First-principles data

Calculations on the (H_i–H_i) defect complex in zircon-type ZrSiO4 (charge -1, spin 1/2, about C1 symmetry) with DD-PBE0 on HSE06 geometries (remark: this charge is never the stable one) yield a summed spin population Σρ(H) of 0.10 electrons, a summed spin population Σρ(O) of 0.17 electrons, a summed spin population Σρ(Si) of 0.02 electrons and a summed spin population Σρ(Zr) of 0.71 electrons.